First-principles data

SbSeCl [R3m] / rev-vdW-DF2 (remark: without LO-TO splitting) / highest zone-center phonon frequency 220 cm⁻¹